Compound; Symmetry; Case; Method; Remark; Result
magnesium zinc potassium fluoride MgZnK2F6; No. 225; -; DFT-PBEsol; -; E_form -2.9 eV per atom
tungsten phosphide W2P; No. 140; -; DFT-PBEsol; -; density of states N(E) averaged over approximately EF ± 0.2 eV 0.625 states/eV per atom
B3AlNSb3; R3m; -; DFT-HSE06; -; theoretical E_gap 0.0 eV
ZnCdSn2P2As2; No. 5; [001] axis strained uniaxially by +2%; DFT-HSE06; -; V/N 26 Å³ per atom
Ag2In2Zr2TeSe5; Pm; -; DFT (LDA); doubtful: it includes the strain energy of another functional's geometry; ΔH_mix relative to AgInZrTe3 (P21/m) and AgInZrSe3 (P21/m) 23.84 meV atom⁻¹
elpasolite K2LiAlH6; -; biaxial ε∥ = -0.8%, (001) plane; DFT-HSE06; -; theoretical E_gap 3.5 eV
yttrium copper oxide Y2CuO2; No. 139; -; DFT-PBEsol; without LO-TO splitting; highest-frequency Γ mode without LO–TO splitting 536 cm-1
W-Zn-Al compound WZnAl2; No. 119; -; PET-MAD-S 1.6 (machine-learned potential); without LO-TO splitting; highest-frequency Γ mode without LO–TO splitting 359 cm-1
Cd2MgS2Te; No. 44; -; DFT-PBEsol; -; B0 52 GPa
CsAlBiH; P3m1; -; DFT-HSE06; -; "unit cell dimension a 4.563 angstrom; c-axis lattice parameter 6.746 angstrom; crystal density 5.048 g/cm3; average nearest-neighbor distance 2.242 angstrom; mean nearest-neighbour (NN) distance of cesium for a coordination number of 3 2.878 angstrom"
InAl2P2Bi; No. 8; in the unit cell of InAl2P2Sb; DFT (LDA); -; theoretical E_gap 0.5 eV
SnCdHgZnS4; Pm; -; DSH+SOC; -; theoretical E_gap 2.5 eV